Calculated properties

We ran r²SCAN on BAs (F-43m) at 6.25% Ge occupancy of the As site (2.3×10²¹ Ge atoms per cm³) (periodic charge-neutral doping, pristine r2SCAN lattice constants, SOC not included) (remark: not checked against measurements) and found that its impurity potential seen by holes 0.52 eV from E$_V$ at a crystal momentum transfer of 0.93 Å⁻¹ (rms matrix element × V$_{cell}$) is 75 eV Å³.